DFT-r2SCAN gives Al4Zn3MgBa2 (#115) a principal component of the electric field gradient at the barium site of 4.57 ×10²¹ V/m², a Ba quadrupolar asymmetry parameter ηQ of 0.36, an abs(CQ) for Ba of 26.1 MHz, a highest Ba NQR frequency of 13.3 MHz, a principal component of the electric field gradient at the magnesium site of -0.87 ×10²¹ V/m² and a Mg quadrupolar asymmetry parameter ηQ of 0.00.